Calculated properties

YZr2As3 (space group P-3m1) / the learned potential PET-MAD, at its own relaxed structure and not DFT's / volume in a learned potential, at its own relaxed structure: 21.66 Å³ per atom / formation energy in a learned potential, at its own relaxed structures: -1.470 eV per atom / energy above rivals in a learned potential, at its own relaxed structures: 30 meV per atom
YRh3B2 (space group P6/mmm) / isotropic Eliashberg theory in PBEsol / superconducting temperature by isotropic Eliashberg theory: 2.7 K
KTlO (space group P21/m) / r2SCAN+rVV10 / magnetic moment: 0.00 μB per atom
LiBiCl4 (space group P21/c) / r2SCAN+rVV10 / volume: 25.2 Å³ per atom
Na2WO4 (space group C2/c) / r2SCAN+rVV10 / density: 5.58 g/cm³ / cohesive energy: 5.48 eV/atom
perovskite BaHfS3 / r²SCAN / volume: 24.5 Å³ per atom
Li2Cd3B2S7 (space group P1) / r²SCAN / volume: 20.9 Å³ per atom
NbTeCl (space group R3m), gap: HSE06, wavelength: 589, thickness: 500 / r2SCAN+rVV10 with independent particles and HSE06's gap, where absorption reaches 1 per μm (remark: by direct transitions alone, 0.57 eV above the indirect gap) / photon energy at which absorption reaches 1 per μm: 2.05 eV